Computed values

crystal & case & method & remark & result \\
\hline
indium gallium oxide (amorphous, 3 In per 1 Ga) & 54 In atoms, melt-quench model no. 1, without defects & r²SCAN with semicore states & such values missed their lab check, which had only other elements; a learned potential made the glass & absolute indium-115 quadrupolar coupling C_Q averaged over all indium atoms 215 MHz; mean absolute value of C_Q (e²qQ/h) for ¹¹⁵In in the 20 InO5 polyhedra 207 MHz; mean absolute value of C_Q (e²qQ/h) for ¹¹⁵In in the 31 InO6 polyhedra 219 MHz \\
amorphous In-Ga-Zn oxide (In:Ga:Zn = 4:2:3) & 32 In atoms, defect-free, quenched sample 5 & LAK on r²SCAN geometries & such values missed their lab check, which had only other elements; a learned potential made the glass & absolute indium-115 quadrupolar coupling C_Q averaged over all indium atoms 197 MHz; mean absolute value of C_Q (e²qQ/h) for ¹¹⁵In in the 15 InO5 polyhedra 207 MHz; mean absolute value of C_Q (e²qQ/h) for ¹¹⁵In in the 16 InO6 polyhedra 178 MHz \\
amorphous InGaZnO4 of low density (4.75 g/cm³) & 24 In atoms, defect-free, quenched sample 5 & HSE06 on r²SCAN geometries & such values missed their lab check, which had only other elements; a learned potential made the glass & absolute indium-115 quadrupolar coupling C_Q averaged over all indium atoms 246 MHz; mean absolute value of C_Q (e²qQ/h) for ¹¹⁵In in the 21 InO5 polyhedra 245 MHz; mean absolute value of C_Q (e²qQ/h) for ¹¹⁵In in the 3 InO6 polyhedra 250 MHz \\
glassy In2O3 & 72 In atoms, melt-quench model no. 2, without defects & HSE06 on r²SCAN geometries & such values missed their lab check, which had only other elements; a learned potential made the glass & absolute indium-115 quadrupolar coupling C_Q averaged over all indium atoms 210 MHz; mean absolute value of C_Q (e²qQ/h) for ¹¹⁵In in the 41 InO5 polyhedra 221 MHz; mean absolute value of C_Q (e²qQ/h) for ¹¹⁵In in the 28 InO6 polyhedra 194 MHz \\
a-In–Ga–Zn–O with cation ratio In:Ga:Zn = 3:1:2 & 36 In atoms, melt-quench model no. 1, without defects & r²SCAN with semicore states & such values missed their lab check, which had only other elements; a learned potential made the glass & absolute indium-115 quadrupolar coupling C_Q averaged over all indium atoms 235 MHz; mean absolute value of C_Q (e²qQ/h) for ¹¹⁵In in the 19 InO5 polyhedra 247 MHz; mean absolute value of C_Q (e²qQ/h) for ¹¹⁵In in the 15 InO6 polyhedra 210 MHz \\
indium gallium oxide (amorphous, 1 In per 1 Ga) & 36 In atoms, melt-quench model no. 2, without defects & LAK on r²SCAN geometries & such values missed their lab check, which had only other elements; a learned potential made the glass & absolute indium-115 quadrupolar coupling C_Q averaged over all indium atoms 217 MHz; mean absolute value of C_Q (e²qQ/h) for ¹¹⁵In in the 13 InO5 polyhedra 216 MHz; mean absolute value of C_Q (e²qQ/h) for ¹¹⁵In in the 23 InO6 polyhedra 217 MHz \\
a-In–Ga–Zn–O with cation ratio In:Ga:Zn = 2:3:1 & 24 In atoms, melt-quench model no. 1, without defects & HSE06 on r²SCAN geometries & such values missed their lab check, which had only other elements; a learned potential made the glass & absolute indium-115 quadrupolar coupling C_Q averaged over all indium atoms 212 MHz; mean absolute value of C_Q (e²qQ/h) for ¹¹⁵In in the 11 InO5 polyhedra 208 MHz; mean absolute value of C_Q (e²qQ/h) for ¹¹⁵In in the 12 InO6 polyhedra 216 MHz \\
a-In–Ga–Zn–O with cation ratio In:Ga:Zn = 1:2:1 & 18 In atoms, melt-quench model no. 2, without defects & r²SCAN with semicore states & such values missed their lab check, which had only other elements; a learned potential made the glass & absolute indium-115 quadrupolar coupling C_Q averaged over all indium atoms 236 MHz; mean absolute value of C_Q (e²qQ/h) for ¹¹⁵In in the 10 InO5 polyhedra 247 MHz; mean absolute value of C_Q (e²qQ/h) for ¹¹⁵In in the 6 InO6 polyhedra 202 MHz \\
amorphous In-Ga-Zn oxide (In:Ga:Zn = 2:1:1) & 36 In atoms, defect-free, quenched sample 5 & LAK on r²SCAN geometries & such values missed their lab check, which had only other elements; a learned potential made the glass & absolute indium-115 quadrupolar coupling C_Q averaged over all indium atoms 197 MHz; mean absolute value of C_Q (e²qQ/h) for ¹¹⁵In in the 4 InO4 polyhedra 289 MHz; mean absolute value of C_Q (e²qQ/h) for ¹¹⁵In in the 17 InO5 polyhedra 199 MHz; mean absolute value of C_Q (e²qQ/h) for ¹¹⁵In in the 15 InO6 polyhedra 171 MHz \\
a-In–Ga–Zn–O with cation ratio In:Ga:Zn = 10:1:1 & in the absence of defects & r²SCAN & such values missed their lab check, which had only other elements; a learned potential made the glass & ¹¹⁵In C_Q magnitude averaged over sites and over 4 quenched models 197 MHz; mean ¹¹⁵In NQCC magnitude (C_Q, lowest of 4 quenched configurations) 191 MHz; largest site-averaged ¹¹⁵In C_Q magnitude among 4 quenched models 201 MHz; scatter (1σ) of the mean size of the quadrupole coupling C_Q of ¹¹⁵In (over 4 quenched samples) 4 MHz \\
a-In–Ga–Zn–O with cation ratio In:Ga:Zn = 5:1:3 & 40 In atoms, melt-quench model no. 1, without defects & HSE06 on r²SCAN geometries & such values missed their lab check, which had only other elements; a learned potential made the glass & absolute indium-115 quadrupolar coupling C_Q averaged over all indium atoms 187 MHz; mean absolute value of C_Q (e²qQ/h) for ¹¹⁵In in the 13 InO5 polyhedra 228 MHz; mean absolute value of C_Q (e²qQ/h) for ¹¹⁵In in the 27 InO6 polyhedra 167 MHz \\
amorphous In-Ga-Zn oxide (In:Ga:Zn = 2:2:1) & defect-free & HSE06 on r²SCAN geometries & such values missed their lab check, which had only other elements; a learned potential made the glass & ¹¹⁵In C_Q magnitude averaged over sites and over 8 quenched models 220 MHz; mean ¹¹⁵In NQCC magnitude (C_Q, lowest of 8 quenched configurations) 201 MHz; largest site-averaged ¹¹⁵In C_Q magnitude among 8 quenched models 241 MHz; scatter (1σ) of the mean size of the quadrupole coupling C_Q of ¹¹⁵In (over 8 quenched samples) 14 MHz \\
amorphous In-Ga-Zn oxide (In:Ga:Zn = 2:1:2) & defect-free & LAK on r²SCAN geometries & such values missed their lab check, which had only other elements; a learned potential made the glass & ¹¹⁵In C_Q magnitude averaged over sites and over 4 quenched models 197 MHz; mean ¹¹⁵In NQCC magnitude (C_Q, lowest of 4 quenched configurations) 189 MHz; largest site-averaged ¹¹⁵In C_Q magnitude among 4 quenched models 206 MHz; scatter (1σ) of the mean size of the quadrupole coupling C_Q of ¹¹⁵In (over 4 quenched samples) 8 MHz \\
indium zinc oxide (amorphous, 1 In per 3 Zn) & in the absence of defects & LAK on r²SCAN geometries & such values missed their lab check, which had only other elements; a learned potential made the glass & ¹¹⁵In C_Q magnitude averaged over sites and over 4 quenched models 187 MHz; mean ¹¹⁵In NQCC magnitude (C_Q, lowest of 4 quenched configurations) 178 MHz; largest site-averaged ¹¹⁵In C_Q magnitude among 4 quenched models 198 MHz; scatter (1σ) of the mean size of the quadrupole coupling C_Q of ¹¹⁵In (over 4 quenched samples) 9 MHz \\
amorphous In-Zn oxide (In:Zn = 1:2) & 24 In atoms, defect-free, quenched sample 2 & HSE06 on r²SCAN geometries & such values missed their lab check, which had only other elements; a learned potential made the glass & absolute indium-115 quadrupolar coupling C_Q averaged over all indium atoms 187 MHz; mean absolute value of C_Q (e²qQ/h) for ¹¹⁵In in the 10 InO5 polyhedra 185 MHz; mean absolute value of C_Q (e²qQ/h) for ¹¹⁵In in the 12 InO6 polyhedra 182 MHz \\
a-In–Ga–Zn–O with cation ratio In:Ga:Zn = 1:3:2 & in the absence of defects & HSE06 on r²SCAN geometries & such values missed their lab check, which had only other elements; a learned potential made the glass & ¹¹⁵In C_Q magnitude averaged over sites and over 6 quenched models 220 MHz; mean ¹¹⁵In NQCC magnitude (C_Q, lowest of 6 quenched configurations) 186 MHz; largest site-averaged ¹¹⁵In C_Q magnitude among 6 quenched models 265 MHz; scatter (1σ) of the mean size of the quadrupole coupling C_Q of ¹¹⁵In (over 6 quenched samples) 27 MHz \\
a-In–Ga–Zn–O with cation ratio In:Ga:Zn = 5:1:6 & 30 In atoms, melt-quench model no. 2, without defects & r²SCAN & such values missed their lab check, which had only other elements; a learned potential made the glass & absolute indium-115 quadrupolar coupling C_Q averaged over all indium atoms 186 MHz; mean absolute value of C_Q (e²qQ/h) for ¹¹⁵In in the 14 InO5 polyhedra 214 MHz; mean absolute value of C_Q (e²qQ/h) for ¹¹⁵In in the 13 InO6 polyhedra 158 MHz \\
amorphous In-Zn oxide (In:Zn = 5:1) & 60 In atoms, defect-free, quenched sample 2 & r²SCAN with semicore states & such values missed their lab check, which had only other elements; a learned potential made the glass & absolute indium-115 quadrupolar coupling C_Q averaged over all indium atoms 217 MHz; mean absolute value of C_Q (e²qQ/h) for ¹¹⁵In in the 31 InO5 polyhedra 228 MHz; mean absolute value of C_Q (e²qQ/h) for ¹¹⁵In in the 28 InO6 polyhedra 206 MHz \\
indium zinc oxide (amorphous, 1 In per 1 Zn) & 36 In atoms, melt-quench model no. 1, without defects & r²SCAN & such values missed their lab check, which had only other elements; a learned potential made the glass & absolute indium-115 quadrupolar coupling C_Q averaged over all indium atoms 204 MHz; mean absolute value of C_Q (e²qQ/h) for ¹¹⁵In in the 16 InO5 polyhedra 230 MHz; mean absolute value of C_Q (e²qQ/h) for ¹¹⁵In in the 18 InO6 polyhedra 161 MHz \\
amorphous In-Ga-Zn oxide (In:Ga:Zn = 4:1:1) & 48 In atoms, defect-free, quenched sample 3 & HSE06 on r²SCAN geometries & such values missed their lab check, which had only other elements; a learned potential made the glass & absolute indium-115 quadrupolar coupling C_Q averaged over all indium atoms 219 MHz; mean absolute value of C_Q (e²qQ/h) for ¹¹⁵In in the 17 InO5 polyhedra 256 MHz; mean absolute value of C_Q (e²qQ/h) for ¹¹⁵In in the 29 InO6 polyhedra 198 MHz \\
indium gallium oxide (amorphous, 2 In per 1 Ga) & 48 In atoms, melt-quench model no. 2, without defects & r²SCAN & such values missed their lab check, which had only other elements; a learned potential made the glass & absolute indium-115 quadrupolar coupling C_Q averaged over all indium atoms 207 MHz; mean absolute value of C_Q (e²qQ/h) for ¹¹⁵In in the 3 InO4 polyhedra 213 MHz; mean absolute value of C_Q (e²qQ/h) for ¹¹⁵In in the 11 InO5 polyhedra 231 MHz; mean absolute value of C_Q (e²qQ/h) for ¹¹⁵In in the 30 InO6 polyhedra 195 MHz; mean absolute value of C_Q (e²qQ/h) for ¹¹⁵In in the 4 InO7 polyhedra 231 MHz \\